* BiIrY (space group P31m), Y-site Sc (ScY), 1 of 9 replaced: GGA-PBEsol electronic DOS in a window of about ±0.4 eV centered on the Fermi energy 0.458 states/eV per atom